Crystal; Space group; Functional; Remark; Energy of mixing ΔE_mix (reference states: In5GaN2As4 and Al5GaN2As4, both in space group Cm) [meV per atom]
GaInAl4N2As4; Cm, No. 8; PBEsol; doubtful: the cell and its end members may not have kept one structure; 20.91